Computed values

Crystal & Symmetry & System & Functional & Result \\
\hline
Al$_{2}$BN$_{4}$Sc & P3m1 & cell parameters taken from GaAl$_{2}$BN$_{4}$ & DFT-PBE & hole mass (harmonic mean over directions) 0.885 m_e \\
TiHfO$_{4}$ (titanium hafnium oxide) & Cmmm & cell parameters taken from GeHfO$_{4}$ & DFT-HSE06 & theoretical smallest direct gap 3.824 eV \\